- MgGe$_{2}$ (R-3m): DFT-PBEsol elastic constant C13 36.73 GPa, elastic constant C33 87.30 GPa, elastic constant C44 23.67 GPa, Poisson's ratio (Hill average) 0.282, longitudinal speed of sound in a polycrystal 4.553 km/s, transverse speed of sound in a polycrystal 2.509 km/s
- MgTaRh2 (P4/mmm): DFT-PBEsol elastic constant C13 128.3 GPa, elastic constant C33 148.8 GPa, elastic constant C44 77.73 GPa, Poisson's ratio (Hill average) 0.362, longitudinal speed of sound in a polycrystal 4.079 km/s, transverse speed of sound in a polycrystal 1.895 km/s
- AlV$_{2}$ (I4/mmm): hybrid DFT (HSE06) elastic constant C13 100.9 GPa, elastic constant C33 252.0 GPa, elastic constant C44 125.3 GPa, Poisson's ratio (Hill average) 0.240, longitudinal speed of sound in a polycrystal 7.705 km/s, transverse speed of sound in a polycrystal 4.505 km/s
- TaLaP$_{2}$ (R-3m): DFT (r2SCAN) elastic constant C13 92.68 GPa, elastic constant C33 202.5 GPa, elastic constant C44 102.6 GPa, Poisson's ratio (Hill average) 0.263, longitudinal speed of sound in a polycrystal 5.295 km/s, transverse speed of sound in a polycrystal 3.004 km/s
- SnNiRu$_{2}$ (P4/mmm): DFT-PBEsol elastic constant C13 201.1 GPa, elastic constant C33 304.0 GPa, elastic constant C44 169.8 GPa, Poisson's ratio (Hill average) 0.302, longitudinal speed of sound in a polycrystal 5.804 km/s, transverse speed of sound in a polycrystal 3.091 km/s
- LaSeH (P-6m2): DFT-PBEsol elastic constant C13 37.69 GPa, elastic constant C33 154.7 GPa, elastic constant C44 50.85 GPa, median energy of the optical transitions 4.934 eV, Poisson's ratio (Hill average) 0.229, longitudinal speed of sound in a polycrystal 4.843 km/s
- GaYCl$_{6}$ (R-3), in the BiGaCl$_{6}$ lattice: DFT (r2SCAN) elastic constant C13 18.94 GPa, elastic constant C33 62.07 GPa, elastic constant C44 28.45 GPa, Poisson's ratio (Hill average) 0.183, longitudinal speed of sound in a polycrystal 4.060 km/s, transverse speed of sound in a polycrystal 2.529 km/s
- InAuNi$_{2}$ (P4/mmm): DFT (r2SCAN) elastic constant C13 141.2 GPa, elastic constant C33 201.4 GPa, elastic constant C44 93.35 GPa, Poisson's ratio (Hill average) 0.327, longitudinal speed of sound in a polycrystal 4.497 km/s, transverse speed of sound in a polycrystal 2.280 km/s
- Pd$_{6}$MnTi (P4/mmm), at p = 10 GPa: DFT-PBEsol elastic constant C13 206.5 GPa, elastic constant C33 316.4 GPa, elastic constant C44 137.5 GPa, largest spin moment on one atom 3.843 μB, Poisson's ratio (Hill average) 0.326, longitudinal speed of sound in a polycrystal 5.752 km/s
- KLiTlP (R3m): DFT-PBEsol elastic constant C13 10.44 GPa, elastic constant C33 34.89 GPa, elastic constant C44 9.07 GPa, Poisson's ratio (Hill average) 0.268, longitudinal speed of sound in a polycrystal 2.999 km/s, transverse speed of sound in a polycrystal 1.688 km/s
- Gd4BiSbO4 (P4/mmm): DFT (r2SCAN) elastic constant C13 36.58 GPa, elastic constant C33 115.8 GPa, elastic constant C44 23.76 GPa, largest spin moment on one atom 6.915 μB, Poisson's ratio (Hill average) 0.296, longitudinal speed of sound in a polycrystal 3.809 km/s
- Sr2IrH5 (I4mm): DFT (LDA) elastic constant C13 29.09 GPa, elastic constant C33 103.1 GPa, elastic constant C44 29.27 GPa, Poisson's ratio (Hill average) 0.251, longitudinal speed of sound in a polycrystal 3.982 km/s, transverse speed of sound in a polycrystal 2.296 km/s
- RaSnH6 (R-3): DFT (r2SCAN) elastic constant C13 4.29 GPa, elastic constant C33 111.8 GPa, elastic constant C44 8.85 GPa, Poisson's ratio (Hill average) 0.237, longitudinal speed of sound in a polycrystal 3.133 km/s, transverse speed of sound in a polycrystal 1.840 km/s
- Al$_{2}$GaIn$_{2}$N$_{5}$ (I-4m2): DFT-PBEsol elastic constant C13 139.1 GPa, elastic constant C33 228.6 GPa, elastic constant C44 109.5 GPa, Poisson's ratio (Hill average) 0.294, Vickers hardness (empirical estimate) 12.23 GPa, longitudinal speed of sound in a polycrystal 7.024 km/s
- Rh$_{2}$Nb (I4/mmm): DFT (r2SCAN) elastic constant C13 185.3 GPa, elastic constant C33 375.1 GPa, elastic constant C44 121.0 GPa, Poisson's ratio (Hill average) 0.348, longitudinal speed of sound in a polycrystal 5.581 km/s, transverse speed of sound in a polycrystal 2.691 km/s
- AlPGeS (P3m1): rev-vdW-DF2 elastic constant C13 13.73 GPa, elastic constant C33 32.24 GPa, elastic constant C44 10.70 GPa, Poisson's ratio (Hill average) 0.237